Computed values

Formula; Space group; Functional; Remark; Energy of mixing from SrNbO3 and BaNbO3 in the Pm-3m structure [meV/atom]
BaSr2Nb3O9; P-3m1; r2SCAN; doubtful: it includes the strain energy of another functional's geometry; 2.499